crystal & symmetry & system & method & remark & magnetic moment per atom [Bohr magnetons per atom] \\
\hline
Co$_{3}$Zn & No. 166 & (11$\bar{2}$0)-oriented surface, 5.0 Å film & HSE06 & - & 1.49 \\
RbRuF6 & - & (11-20) film, about 8 Å thick, with Br for the outermost F & HSE06 & - & 0.38 \\
Sr$_{2}$Mn$_{3}$As$_{2}$O$_{2}$ & No. 139 & (100)-oriented surface, 5.8 Å film & HSE06 & - & 1.37 \\
PtNi$_{2}$Cu$_{3}$ & No. 8 & (010)-oriented surface, 3.9 Å film & r2SCAN & doubtful & 0.32 \\
WV$_{2}$IrO$_{8}$ & No. 44 & (100)-oriented surface, 9.8 Å film & vdW-DF-C09 & - & 0.11 \\
CrAl4 & I4/m & - & r2SCAN & doubtful: it relaxed to a cell whose proportions differ from the given one's by over 8% & 0.52 \\
Nb$_{4}$Co$_{3}$Ni$_{5}$ & No. 38 & - & mTASK & - & 0.93 \\
MnPd$_{10}$ & No. 12 & (001)-oriented surface, 11.8 Å film & vdW-DF2 & - & 0.51 \\
MnFe$_{2}$Co & No. 187 & (11$\bar{2}$0)-oriented surface, 7.3 Å film & r2SCAN & - & 2.94 \\
Fe$_{2}$PdPt$_{5}$ & No. 139 & - & PBEsol & not the ground state & 1.07 \\
FePd2Cu & I4/mmm & - & PBEsol & - & 0.95 \\
NaLiReI6 & P312 & - & PBEsol & not the ground state & 0.33 \\
TiVFeCo & F-43m & (110) surface, 6.1 Å film & r2SCAN & doubtful & 0.09 \\
tetragonal NdCo₂As₂ & No. 139 & - & PBEsol+U+SOC & - & 1.01 \\
Co2Cu5 & Immm & (100) surface, 6.1 Å film & MS0 & - & 0.55 \\
CoNi2Al2 & - & (10-11) film, about 9 Å thick (on the ordered crystal's own axes), with Cu for the outermost Al & HSE12s & - & 0.67 \\